Y$_{3}$Zn$_{2}$CdIn$_{6}$ (space group C2/m, no. 12); SOGGA11; DOS within ~0.4 eV of E$_{F}$ 0.397 states/eV per atom
Ti$_{8}$PbGe$_{3}$ (space group Imm2, no. 44), at 2.5 GPa; DFT (LDA); DOS within ~0.4 eV of E$_{F}$ 0.867 states/eV per atom
Mg3Zn2 (space group Immm); rev-vdW-DF2; DOS within ~0.4 eV of E$_{F}$ 0.326 states/eV per atom
Ti$_{3}$ZnAlIn (space group I4/mmm, no. 139); HSE12s; DOS within ~0.4 eV of E$_{F}$ 0.634 states/eV per atom; energy relative to the composition-weighted average of Ti$_{3}$ZnAl$_{2}$ and Ti$_{3}$ZnIn$_{2}$ in their P4/mmm forms 13.36 meV/atom
Mg$_{2}$LaPd$_{2}$ (space group Fmmm, no. 69); DFT (LDA); DOS within ~0.4 eV of E$_{F}$ 0.511 states/eV per atom
In4SiGeS2Te4 (space group Amm2); DFT-PBEsol; DOS within ~0.4 eV of E$_{F}$ 0.397 states/eV per atom
CdAlSbO (space group Cm, no. 8); DFT-HSE06; DOS within ~0.4 eV of E$_{F}$ 0.117 states/eV per atom
HfMoGe (space group Pnma, no. 62), +0.5% uniaxial strain along [010]; DFT-r2SCAN; DOS within ~0.4 eV of E$_{F}$ 0.415 states/eV per atom; E$_{strained}$ − E$_{unstrained}$ 0.190 meV/atom; stress along the uniaxial loading direction (positive for tension) 0.744 GPa